DFT results

| Crystal | Space group | System | Functional | Remark | Result | lab value |
|---|---|---|---|---|---|---|
| Cd2AsP3 | C2 | - | PET-OMAD-S (machine-learned potential) | - | v_t (polycrystal) 2.258 km/s; Debye temperature from elastic constants 265.5 K | - |
| W3MoS2O6 | Cm, No. 8 | - | PBE+D3(BJ) | doubtful | mixing energy relative to W3MoS8 and W3MoO8 in the Imm2 structure 48.65 meV per atom | - |
| AlN | - | (11-20) slab, ~11 Å thick, outermost Al replaced by In | rSCAN | - | calculated electronic band gap 1.6 eV | - |
| LaYO3(010) slab | P2_1/m, No. 11 | 7.5-Å-thick slab | PBE0@PBE | - | calculated electronic band gap 5.0 eV | - |
| LiZn3(0001) slab | P6_3/mmc, No. 194 | 6.6-Å-thick slab | PBEsol | - | electronic density of states near the Fermi level (within about 0.2 eV) 0.378 states/eV per atom | - |
| Fe3Ni2 | C2/m | - | EAM (force field) | - | K_0 146 GPa | Fe0.60Ni0.40 (alloy, Fm-3m): bulk modulus = 129 GPa (paramagnetic-state modulus) |
| FeSe | - | (10-10) slab, slab thickness of about 10 Å | LDA | - | net magnetization 1.0 μB per atom | - |
| LuAgSe2(001) slab | P2_12_12_1, No. 19 | 20.1-Å-thick slab | r2SCAN | - | mean nearest-neighbor separation 2.674 Å; slab thickness between the outermost nuclei 20.02 Å; minimum atomic pair distance r_min 2.517 Å | - |